Task: estimate the r²SCAN+rVV10 result for a surface Mo atom (bonded to 10 Mo, and to O and Mo of the adsorbate; level with the adsorbate-free surface's top heavy atom; one of 3 alike) beside the adsorbed product of the step MoO2Cl* → MoO2* + Cl* (earlier: MoO2Cl2 dissociates at its bond to Cl) on pristine molybdenum (110) substrate (surface concentration Γ = 0.89 nm⁻²) (remark: the product may have lower forms).
Answer: shortest bond length Mo-Mo 2.62 Å, longest bond length Mo-Mo 3.22 Å, bond length Mo-O (to the adsorbate) 2.06 Å and bond length Mo-Mo (to the adsorbate) 2.50 Å